Compound; Symmetry; Method; Remark; Result
La8Au2C; C2/m, No. 12; r2SCAN meta-GGA; -; enthalpy of formation -0.36 eV per atom
ScTiCuZn; F-43m, No. 216; r2SCAN meta-GGA; metallic, and in good metals electrons carry most of the heat; "ratio of bulk to shear moduli (K/G) 2.54; longitudinal acoustic velocity 5.27 km/s; shear sound velocity 2.68 km/s; average sound velocity 3.00 km/s; Debye temperature (ΘD) 352 K; lower limit of lattice thermal conductivity 0.92 W/m-K"
Ba3ZnO4; R-3c, No. 167; r2SCAN meta-GGA; -; "ab-plane hole mass 1.4 mₑ; m*h,∥c 3.0 mₑ"
Bi9Sb; Cm, No. 8; r2SCAN+rVV10; -; volume 35.1 A^3/atom
CoBO3; P-1, No. 2; r2SCAN+U; -; "average net Bader charge per Co atom 1.77 e; average net Bader charge per B atom 2.43 e; average net Bader charge per O atom -1.40 e"
Mo2Mn21C6; Fm-3m, No. 225; r2SCAN meta-GGA; -; "11 component of the elastic stiffness tensor in Voigt notation 300 GPa; 12 component of the elastic stiffness tensor in Voigt notation 80.6 GPa; 44 component of the elastic stiffness tensor in Voigt notation 117 GPa"
Sc6NiPt5; Cmmm, No. 65; r2SCAN meta-GGA; -; "11 component of the elastic stiffness tensor in Voigt notation 213 GPa; 12 component of the elastic stiffness tensor in Voigt notation 98.9 GPa; 13 component of the elastic stiffness tensor in Voigt notation 122 GPa; 22 component of the elastic stiffness tensor in Voigt notation 198 GPa; 23 component of the elastic stiffness tensor in Voigt notation 120 GPa; 33 component of the elastic stiffness tensor in Voigt notation 189 GPa"
Rb3K2AuP2; R-3m; r2SCAN+rVV10; -; energy spacing of the two uppermost valence bands 0.00 eV
C15H9NO4S; P-1, No. 2; r2SCAN+rVV10; -; "nitrogen 2p occupation number per atom 3.7; N 2p-band center vs. VBM (occupied states) -6.44 eV; sulfur 3p occupation number per atom 3.9; S 3p-band center vs. VBM (occupied states) -3.31 eV"
LiSrCeCl6; P-31c, No. 163; HSE06 hybrid DFT; -; maximum absolute site-projected moment within Ce spheres 0.98 μB
PdAuSb4; P2_1/c, No. 14; r2SCAN meta-GGA; -; "interband ε2 at 3 eV 19; interband ε2 at 5 eV 5.5"
TiTaCrMn; F-43m, No. 216; r2SCAN meta-GGA; metallic, and in good metals electrons carry most of the heat; "ratio of bulk to shear moduli (K/G) 2.20; longitudinal acoustic velocity 5.36 km/s; shear sound velocity 2.85 km/s; average sound velocity 3.19 km/s; Debye temperature (ΘD) 392 K; lower limit of lattice thermal conductivity 1.0 W/m-K"
BiGaRh2S6; P2_1/m, No. 11; r2SCAN meta-GGA; -; me* 0.88 mₑ
LiICl6; C2/m, No. 12; r2SCAN meta-GGA; -; electronic band gap at the r2SCAN level without SOC 2.28 eV
BaLaAu2; P4/mmm, No. 123; r2SCAN meta-GGA; -; "CIE L* 79; CIELAB a* -6; b* coordinate in CIELAB colour space 33; chroma (C*ab) 34"
C7H9N3O2; P-1, No. 2; r2SCAN+rVV10 shifted to the HSE06 gap; -; "principal index of refraction at λ = 589 nm with vibration direction 35° from c 1.48; index of refraction at 31° to the b-axis for a wavelength of 589 nm 1.81; refractive index n at 43° from [100] (λ = 589 nm) 2.36"